{"compound": "Cd3MnS3Se", "space_group": "Amm2", "method": "MACE-MPA-0+D3(BJ) (machine-learned potential)", "volume [Å³ per atom]": 25.0}
{"compound": "Ag7Pb", "space_group": "Fm-3m", "method": "DFT (LDA)", "density of states within about 0.2 eV of the Fermi level [states/eV per atom]": 0.278}